Calculated properties

Task: estimate the PBEsol+DMFT at 600 K, paramagnetic result for MgMn2O4 (I41/amd) (double counting: following, kelvin: 600).
Answer: charge gap of the paramagnetic DMFT solution 2.3 eV, largest dynamically screened local magnetic moment along a single axis in the paramagnetic phase (DMFT) 3.9 μ_B and largest DMFT instantaneous on-site magnetic moment (z component) 3.98 μ_B

Q: What does DFT-r2SCAN give for ThMn<sub>2</sub>SiC (Cmcm)?
A: The net magnetization is 0.00 μB/atom.